At the HSE06 level, Cs3AtCl2 (P-3m1, #164) shows a calculated E_g (direct) of 4.31 eV, a calculated band-gap energy (incl. SOC) of 3.45 eV and a calculated smallest direct gap including spin–orbit coupling (SOC) of 3.45 eV. At the r2SCAN level, Pt2Ni9Co (P4/mmm, #123) shows a calculated band-gap energy (incl. SOC) of 0.00 eV.